Simulation summary

- HgSnS [P3m1], (11-20) surface, 3.9 Å film: HSE12 EA 3.51 eV